First-principles data

Formula & Symmetry & System & Theory & Remark & Result \\
\hline
(11$\bar{2}$0) ordered Ta$_{0.5}$Nb$_{0.5}$C surface & P$\bar{6}$m2 & 6.1-Å-thick slab & PBEsol & - & calculated band gap 0.00 eV \\
MnTiS2Br2 & Pmm2 & - & rev-vdW-DF2 & - & unit-cell parameter a 3.536 Å; lattice parameter b 4.859 Å; c-axis lattice parameter 7.634 Å; mass per unit volume 4.137 g/cm^3; average nearest-neighbor distance 2.473 Å; average spacing between adjacent layers 7.634 Å \\
Nb$_2$W$_2$Mo & Cm & zirconium dopant on a niobium site (8-fold site), doped with 10% zirconium & vdW-DF-C09 & - & DOS within ~0.4 eV of E$_F$ 0.583 states/eV per atom \\
ScGe & Cmcm & (001) surface, 16.8 Å film & PBEsol & - & surface energy 1.38 J/m^2 \\
(001) orthorhombic Ta$_3$N$_5$ surface & - & 10.3-Å-thick slab & PW91 & - & electron affinity χ 3.57 eV \\
Ge$_5$Sn & P3m1 & neutral germanium vacancy defect (site 4 of 5), 24-atom simulation cell & PBEsol & - & average nearest-neighbor outward relaxation at the defect site -0.430 Å; largest displacement of a host atom 1.045 Å \\
Mg4ZnO5 & C2/m & (100) surface, 12.9 Å film & r2SCAN+rVV10 & doubtful: it includes the strain energy of another functional's geometry & surface energy 3.46 J/m^2 \\
(001) FeB surface & Cmcm & 5.9-Å-thick slab & PBE & - & net magnetization 0.73 Bohr magnetons per atom \\
CaFCl & P63/mmc & (11-20) surface, 5.9 Å film & PBE & - & average nearest-neighbor distance 2.381 Å; distance between the top and bottom atomic planes of the slab 4.670 Å; closest atom–atom distance 2.137 Å \\
(010) marcasite-type FeSe$_2$ surface & - & 17.4-Å-thick slab & r2SCAN+rVV10 & doubtful & ionization energy 5.08 eV \\
PtPdTe$_2$S$_2$ & Pm & chlorine dopant on a tellurium site (3-fold site), on 1 of 8 sublattice sites & PBE+D3(BJ) & - & unit-cell parameter a 4.733 Å; lattice parameter b 3.801 Å; c-axis lattice parameter 6.659 Å; mean dopant–neighbour distance over the 3 closest atoms 2.532 Å; relative variation of the volume per atom -0.181 % \\
WMo2Ge4Si2 & C2/m & - & SevenNet-l3i5 (machine-learned potential) & - & ΔH$_f$ -0.19 eV/atom \\
ZrSnSe$_4$ & P2/m & - & PET-OMAD-S (machine-learned potential) & doubtful: it includes the strain energy of another functional's geometry & ΔH$_f$ -0.79 eV/atom \\
Cd$_2$HgS$_2$Se & P3m1 & indium dopant on a mercury site, on 1 of 4 sublattice sites & RPBE & doubtful & energy of substitution -0.15 eV \\
(11$\bar{2}$0) Al$_2$CS surface & R3m & 3.5-Å-thick slab & r2SCAN+D3(BJ) & doubtful: it includes the strain energy of another functional's geometry & surface energy 0.90 J/m^2 \\
AuCuSn8 & C222 & (010) surface, 5.9 Å film & PBE & - & average nearest-neighbor distance 2.761 Å; distance between the top and bottom atomic planes of the slab 2.768 Å; closest atom–atom distance 2.746 Å \\